Compound; Case; Theory; Remark; Result
HF₂⁻-mediated Si–N bond breaking in the Si(NH₂)(OH)₂-NH₂ cluster model of silicon nitride in water; explicit solvation by 3 further H2O, 1 mol dm⁻³ etchant, by an associative mechanism; DLPNO-CCSD(T)/CBS//B3LYP-D4 plus ωB97M-V/SMD solvation; "this method missed its lab check; ωB97M-V's Si-N barriers are far below those from measured etch rates"; "Gibbs energy barrier at 25 °C (largest rise from the reactants or any minimum reached first) 44.6 kJ/mol; log10 of the Eyring rate per bond in s⁻¹ (25 °C, 1 mol/L of etchant) 5.0"
H₂SO₄-aided reaction of Si(NHSiH₃)₃-NH₂ (SiN cluster model) with liquid water to break the Si-N bond; 1 M pre-complexed etchant, +3 explicit H2O, associative route, alternative to the lowest route found; LC-ωPBE-D3(BJ)/SMD//B3LYP-D4; "this method missed its lab check; ωB97M-V's Si-N barriers are far below those from measured etch rates"; Gibbs energy barrier at 25 °C (largest rise from the reactants or any minimum reached first) 42.8 kJ/mol
attack of aqueous F⁻, accompanied by NH₄⁺, on SiO₂ (modeled by the SiF₃-OSi(OH)₃ cluster) with rupture of the Si–O bond; 3 more waters included explicitly, 1 mol dm⁻³ etchant with its components already associated, proceeds associatively; ωB97M-V/C-PCM//B3LYP-D4; this method missed its lab check; "Gibbs energy barrier at 25 °C (largest rise from the reactants or any minimum reached first) 44.0 kJ/mol; log10 of the Eyring rate per bond in s⁻¹ (25 °C, 1 mol/L of preassociated etchant) 5.1"
cleavage of the Si-N bond in Si(NH₂)₃-N(SiH₃)₂ (Si3N4 cluster model) by aqueous HF in the presence of H₃PO₄; 1 M pre-complexed etchant, +3 explicit H2O, associative route, alternative to the lowest route found; ωB97M-V/SMD//B3LYP-D4; "this method missed its lab check; ωB97M-V's Si-N barriers are far below those from measured etch rates"; Gibbs energy barrier at 25 °C (largest rise from the reactants or any minimum reached first) 121.3 kJ/mol
aqueous cleavage of the Si-O bond of Si(OSiH3)2(CH3)-OSiH3 (a cluster model of a low-k organosilicate) by acetic acid; 3 additional explicit water molecules, 1 M etchant, direct pathway without adduct formation; r2SCAN-D4/SMD//B3LYP-D4; this method missed its lab check; "Gibbs energy barrier at 25 °C (largest rise from the reactants or any minimum reached first) 85.8 kJ/mol; log10 of the Eyring rate per bond in s⁻¹ (25 °C, 1 mol/L of etchant) -2.2"
the aqueous cleavage of the Si-Si bond of SiF-Si at a corner of a ten-atom cage cut from silicon and capped with H, as on a (111) face (a cluster model of silicon) by OH⁻; 3 further explicit waters, etchant at 1 mol/L, associative path; ωB97M-V/C-PCM//B3LYP-D4; this method missed its lab check; "Gibbs energy barrier at 25 °C (largest rise from the reactants or any minimum reached first) 50.6 kJ/mol; log10 of the Eyring rate per bond in s⁻¹ (25 °C, 1 mol/L of etchant) 3.9"
silicon nitride Si-N hydrolysis (aqueous, H₂PO₄⁻-assisted, cluster model Si(OH)₃-NHSiH₃); explicit solvation by 3 further H2O, 1 mol dm⁻³ etchant, by an associative mechanism; ωB97M-V/C-PCM//B3LYP-D4; "this method missed its lab check; ωB97M-V's Si-N barriers are far below those from measured etch rates"; "Gibbs energy barrier at 25 °C (largest rise from the reactants or any minimum reached first) 55.5 kJ/mol; log10 of the Eyring rate per bond in s⁻¹ (25 °C, 1 mol/L of etchant) 3.1"
the aqueous cleavage of the Si-O bond of SiH(OH)2-OSiH3 (a cluster model of hydrogen silsesquioxane) by HF2⁻; 3 further explicit waters, etchant at 1 mol/L, associative path; r2SCAN-D4/SMD//B3LYP-D4; this method missed its lab check; "Gibbs energy barrier at 25 °C (largest rise from the reactants or any minimum reached first) 30.3 kJ/mol; log10 of the Eyring rate per bond in s⁻¹ (25 °C, 1 mol/L of etchant) 7.5"
aqueous cleavage of the Si-C bond of Si(OH)3-C≡CH (a cluster model of a low-k film, as made or after a plasma) by HF2⁻; 3 additional explicit water molecules, 1 M etchant, associative pathway, not the lowest path found; PBE0-D3(BJ)/SMD//B3LYP-D4; this method missed its lab check; Gibbs energy barrier at 25 °C (largest rise from the reactants or any minimum reached first) 65.2 kJ/mol
the aqueous cleavage of the Si-Ge bond of SiH3-GeH3 (a cluster model of SiGe) by OH⁻; 3 further explicit waters, etchant at 1 mol/L, associative path; r2SCAN-D4/SMD//B3LYP-D4; "this method missed its lab check; ωB97M-V's barriers for Ge and SiGe are far above those from measured etch rates"; "Gibbs energy barrier at 25 °C (largest rise from the reactants or any minimum reached first) 51.6 kJ/mol; log10 of the Eyring rate per bond in s⁻¹ (25 °C, 1 mol/L of etchant) 3.8"
HF-induced Si–O bond scission in Si(CH₃)(OH)₂–OH (low-k OSG cluster model) in water; explicit solvation by 3 further H2O, 1 mol dm⁻³ etchant, by an associative mechanism; LC-ωPBE-D3(BJ)/SMD//B3LYP-D4; this method missed its lab check; "Gibbs energy barrier at 25 °C (largest rise from the reactants or any minimum reached first) 78.4 kJ/mol; log10 of the Eyring rate per bond in s⁻¹ (25 °C, 1 mol/L of etchant) -1.0"
aqueous-phase H₂O₂/NH₃ oxidation of the Si–Si bond in a Si(SiH₃)F₂-SiH₃ cluster representing silicon; 3 additional explicit water molecules, 1 M preassociated etchant, stepwise oxidation; r2SCAN-D4/SMD//B3LYP-D4; this method missed its lab check; "Gibbs energy barrier at 25 °C (largest rise from the reactants or any minimum reached first) 20.7 kJ/mol; log10 of the Eyring rate per bond in s⁻¹ (25 °C, 1 mol/L of preassociated etchant) 9.2"
wet-etch step in which aqueous HF₂⁻ and NH₄⁺ together break the In-O bond of the In₂O₃ model In(OH)₂(H₂O)-OIn(OH)₂(H₂O); with 3 extra waters treated explicitly, 1 mol L⁻¹ preassembled etchant, metal first coordinates the incoming group; ωB97M-V/SMD//B3LYP-D4; "this method missed its lab check; rough, as its top isn't a saddle; the metal has fewer neighbors than in many solids, so may react far more easily than its film; the metal may hold too few waters; ωB97M-V's barriers on metals are below measured ones; forms with a further bridge, which can be much lower, were left out"; "Gibbs energy barrier at 25 °C (largest rise from the reactants or any minimum reached first) 47.7 kJ/mol; log10 of the Eyring rate per bond in s⁻¹ (25 °C, 1 mol/L of preassociated etchant) 4.4"
aqueous cleavage of the Si-H bond of Si(OSiH3)3-H (a cluster model of silicon's native oxide) by water (helped by H3PO4); explicit solvation by 3 further H2O, 1 mol dm⁻³ etchant, by an associative mechanism; ωB97M-V/SMD//B3LYP-D4; this method missed its lab check; "Gibbs energy barrier at 25 °C (largest rise from the reactants or any minimum reached first) 113.7 kJ/mol; log10 of the Eyring rate per bond in s⁻¹ (25 °C, 1 mol/L of etchant) -7.1; log10 of the second-order Eyring rate constant per bond in L mol⁻¹ s⁻¹ (25 °C, dilute limit) -7.1"
In–O bond cleavage in InF₂(H₂O)-OIn(OH)₂(H₂O) (a cluster model of In₂O₃) by HF₂⁻ in aqueous solution; 3 additional explicit waters, etchant concentration 1 mol L⁻¹, via initial coordination of the entering ligand to the metal, not the lowest route located; ωB97M-V/C-PCM//B3LYP-D4; "this method missed its lab check; the metal has fewer neighbors than in many solids, so may react far more easily than its film; the metal may hold too few waters; ωB97M-V's barriers on metals are below measured ones; forms with a further bridge, which can be much lower, were left out"; Gibbs energy barrier at 25 °C (largest rise from the reactants or any minimum reached first) 62.4 kJ/mol
aqueous cleavage of the Si-N bond of Si(SiH3)(NH2)2-NHSiH3 (a cluster model of silicon-rich nitride) by HF with H3O⁺; 3 more waters included explicitly, 1 mol dm⁻³ etchant with its components already associated, proceeds associatively; LC-ωPBE-D3(BJ)/SMD//B3LYP-D4; "this method missed its lab check; probably overstates the barrier, as another protonated group would leave first; ωB97M-V's Si-N barriers are far below those from measured etch rates"; "Gibbs energy barrier at 25 °C (largest rise from the reactants or any minimum reached first) 30.6 kJ/mol; log10 of the Eyring rate per bond in s⁻¹ (25 °C, 1 mol/L of preassociated etchant) 7.4"
the aqueous cleavage of the Si-H bond of SiH(SiH3)2-H (a cluster model of silicon) by water (helped by F⁻); 3 further explicit waters, etchant at 1 mol/L, associative path; ωB97M-V/SMD//B3LYP-D4; this method missed its lab check; "Gibbs energy barrier at 25 °C (largest rise from the reactants or any minimum reached first) 115.6 kJ/mol; log10 of the Eyring rate per bond in s⁻¹ (25 °C, 1 mol/L of etchant) -7.5; log10 of the second-order Eyring rate constant per bond in L mol⁻¹ s⁻¹ (25 °C, dilute limit) -7.5"
H₃PO₄-assisted hydrolysis of the Si–N bond of Si(NH₂)₂-NH in the Si(NH₂)₂NH(SiH₂NH)₂ ring (a silicon nitride cluster model) in aqueous solution; 3 additional explicit water molecules, 1 M etchant, associative pathway, not the lowest path found; r2SCAN-D4/SMD//B3LYP-D4; "this method missed its lab check; ωB97M-V's Si-N barriers are far below those from measured etch rates"; Gibbs energy barrier at 25 °C (largest rise from the reactants or any minimum reached first) 63.5 kJ/mol
Si-O bond-breaking step in wet etching of Zr silicate by aqueous HF (cluster model Si(OH)₃-OZr(OH)₃); 3 additional explicit water molecules, 1 M etchant, associative pathway, not the lowest path found; r2SCAN-D4/SMD//B3LYP-D4; "this method missed its lab check; the metal has fewer neighbors than in many solids, so may react far more easily than its film; the metal may hold too few waters; forms with a further bridge, which can be much lower, were left out"; Gibbs energy barrier at 25 °C (largest rise from the reactants or any minimum reached first) 58.2 kJ/mol
HF₂⁻-induced rupture of the Ge–O linkage of GeH₃-OH in aqueous medium; 3 additional explicit water molecules, 1 M etchant, associative pathway, not the lowest path found; LC-ωPBE-D3(BJ)/SMD//B3LYP-D4; "this method missed its lab check; rough, as a constrained structure stands in for a saddle"; Gibbs energy barrier at 25 °C (largest rise from the reactants or any minimum reached first) 62.0 kJ/mol
Ge–Ge bond rupture on OH⁻ attack in aqueous medium (germanium represented by the cluster GeH(GeH₃)(OH)–GeH₃); 3 additional explicit water molecules, 1 M etchant, direct pathway without an adduct, not the lowest path found; r2SCAN-D4/SMD//B3LYP-D4; "this method missed its lab check; ωB97M-V's barriers for Ge and SiGe are far above those from measured etch rates"; Gibbs energy barrier at 25 °C (largest rise from the reactants or any minimum reached first) 72.6 kJ/mol
water-induced Si–Cl scission in SiCl₂(OH)-Cl under aqueous conditions; in neat water with 3 additional explicit waters, associative route; r2SCAN-D4/SMD//B3LYP-D4; this method missed its lab check; "Gibbs energy barrier at 25 °C (largest rise from the reactants or any minimum reached first) 34.9 kJ/mol; log10 of the Eyring rate per bond in s⁻¹ (25 °C, in pure water) 6.7"
silicon–hydrogen bond scission in Si(OH)F₂-H on reaction with HF₂⁻ under aqueous conditions; explicit solvation by 3 further H2O, 1 mol dm⁻³ etchant, by an associative mechanism; LC-ωPBE-D3(BJ)/SMD//B3LYP-D4; this method missed its lab check; "Gibbs energy barrier at 25 °C (largest rise from the reactants or any minimum reached first, even off the path) 53.7 kJ/mol; log10 of the Eyring rate per bond in s⁻¹ (25 °C, 1 mol/L of etchant) 3.4"
the aqueous cleavage of the Si-N bond of SiF-NH at a corner of the cage Si4(NH)6, whose other corners bear H (a cluster model of silicon nitride) by water; 3 further explicit waters, in pure water, an alternative to the lowest path found, associative path; LC-ωPBE-D3(BJ)/SMD//B3LYP-D4; "this method missed its lab check; ωB97M-V's Si-N barriers are far below those from measured etch rates"; Gibbs energy barrier at 25 °C (largest rise from the reactants or any minimum reached first) 77.1 kJ/mol
the aqueous cleavage of the Si-N bond of Si(NH2)2-NH in the ring Si(NH2)2NH(SiH2NH) (a cluster model of silicon nitride) by water (helped by H3PO4); 3 further explicit waters, etchant at 1 mol/L, an alternative to the lowest path found, associative path; r2SCAN-D4/SMD//B3LYP-D4; "this method missed its lab check; ωB97M-V's Si-N barriers are far below those from measured etch rates"; Gibbs energy barrier at 25 °C (largest rise from the reactants or any minimum reached first) 9.6 kJ/mol
OH⁻-mediated Si–N bond breaking in the Si(NH₂)₂F-NHSiH₃ cluster model of silicon nitride in water; explicit solvation by 4 further H2O, 1 mol dm⁻³ etchant, by an associative mechanism; ωB97M-V/C-PCM//B3LYP-D4; "this method missed its lab check; ωB97M-V's Si-N barriers are far below those from measured etch rates"; "Gibbs energy barrier at 25 °C (largest rise from the reactants or any minimum reached first) 58.7 kJ/mol; log10 of the Eyring rate per bond in s⁻¹ (25 °C, 1 mol/L of etchant) 2.5"
aqueous cleavage of the Si-O bond of Si(OH)2-O in the ring Si(OH)2O(SiH2O)3 (a cluster model of SiO2) by H3PO4; explicit solvation by 3 further H2O, 1 mol dm⁻³ etchant, by an associative mechanism; r2SCAN-D4/SMD//B3LYP-D4; this method missed its lab check; "Gibbs energy barrier at 25 °C (largest rise from the reactants or any minimum reached first) 67.6 kJ/mol; log10 of the Eyring rate per bond in s⁻¹ (25 °C, 1 mol/L of etchant) 0.9"
the aqueous cleavage of the Si-N bond of Si(NH2)2F-NHSiH3 (a cluster model of silicon nitride) by acid hydrolysis with H3O⁺; no further explicit waters, etchant at 1 mol/L, associative path; ωB97M-V/SMD//B3LYP-D4; "this method missed its lab check; probably overstates the barrier, as another protonated group would leave first; a lower path may exist; with so few waters the separated reactants lie too high, so the etchant seems too reactive; ωB97M-V's Si-N barriers are far below those from measured etch rates"; "Gibbs energy barrier at 25 °C (largest rise from the reactants or any minimum reached first) 132.3 kJ/mol; log10 of the Eyring rate per bond in s⁻¹ (25 °C, 1 mol/L of etchant) -10.4"
aqueous cleavage of the Si-O bond of SiH2(SiH3)-OH (a cluster model of silicon) by HF with H3O⁺; 3 more waters included explicitly, 1 mol dm⁻³ etchant with its components already associated, proceeds associatively; DLPNO-CCSD(T)/CBS//B3LYP-D4 plus ωB97M-V/SMD solvation; this method missed its lab check; "Gibbs energy barrier at 25 °C (largest rise from the reactants or any minimum reached first) 55.4 kJ/mol; log10 of the Eyring rate per bond in s⁻¹ (25 °C, 1 mol/L of preassociated etchant) 3.1"
Si nitride Si-N scission by NH₃ (Si(NH₂)₂(OH)-NHSiH₃ cluster, aqueous phase); explicit solvation by 3 further H2O, 1 mol dm⁻³ etchant, by an associative mechanism; LC-ωPBE-D3(BJ)/SMD//B3LYP-D4; "this method missed its lab check; ωB97M-V's Si-N barriers are far below those from measured etch rates"; "Gibbs energy barrier at 25 °C (largest rise from the reactants or any minimum reached first) 84.3 kJ/mol; log10 of the Eyring rate per bond in s⁻¹ (25 °C, 1 mol/L of etchant) -2.0"
the aqueous oxidation of the Si-Si bond of SiH3-SiH3 (a cluster model of silicon) by HO2⁻; 3 further explicit waters, etchant at 1 mol/L, an alternative to the lowest path found, multistep oxidation; DLPNO-CCSD(T)/CBS//B3LYP-D4 plus ωB97M-V/SMD solvation; this method missed its lab check; Gibbs energy barrier at 25 °C (largest rise from the reactants or any minimum reached first) 45.9 kJ/mol
the aqueous cleavage of the Ge-O bond of Ge(OH)3-OGeH3 (a cluster model of GeO2) by HCl; 3 further explicit waters, etchant at 1 mol/L, its parts already together, associative path; ωB97M-V/SMD//B3LYP-D4; this method missed its lab check; "Gibbs energy barrier at 25 °C (largest rise from the reactants or any minimum reached first) 25.6 kJ/mol; log10 of the Eyring rate per bond in s⁻¹ (25 °C, 1 mol/L of preassociated etchant) 8.3"